At the rev-vdW-DF2 level, H atom adsorbed on the clean Ag(111) surface (coverage 0.87 per nm²) shows a shortest bond from adsorbate H to surface Ag of 1.92 Å.